Calculated properties

* PtIrO4 in I41md: r2SCAN sizes of spin moments (with spin-orbit coupling, Ir) 0.20 μB
* IrF4 in Fdd2: r2SCAN sizes of spin moments (with spin-orbit coupling, Ir) 0.33 μB, net spin moment (with spin-orbit coupling) 0.73 μB per formula unit
* intermetallic V3Co2Pt2 in Cmmm, No. 65: r2SCAN sizes of spin moments (with spin-orbit coupling, Co) 1.47 μB, net spin moment (with spin-orbit coupling) 0.21 μB per formula unit
* lead yttrium iridium oxide PbY2IrO8 in Cmmm, No. 65: r2SCAN sizes of spin moments (with spin-orbit coupling, Ir) 0.16 μB, net spin moment (with spin-orbit coupling) 0.37 μB per formula unit